Computed values

1. ε-Ag3Sn [Pmmn], +2% biaxial strain in the (001) plane: SCAN+rVV10 density of states N(E) averaged over approximately E_F ± 0.2 eV 0.234 states/eV per atom, ⟨σ_∥⟩ (tension positive) 2.354 GPa
2. Sc₂NiZn [Fm3̄m, #225]: HISS density of states N(E) averaged over approximately E_F ± 0.2 eV 0.477 states/eV per atom, ⟨v_F⟩ 6.991 10⁵ m/s
3. Co₃Rh [Pm3̄m, #221]: PBEsol density of states N(E) averaged over approximately E_F ± 0.2 eV 1.373 states/eV per atom, ⟨v_F⟩ 3.045 10⁵ m/s, DOS spin polarization near E_F -39.01 %, Voigt–Reuss–Hill shear modulus 111.6 GPa, Hill Young's modulus E_H 287.4 GPa, elastic stiffness coefficient c11 310.4 GPa
4. Si₂CGe [Pmn2₁, #31]: GFN1-xTB (tight binding) density of states N(E) averaged over approximately E_F ± 0.2 eV 0.078 states/eV per atom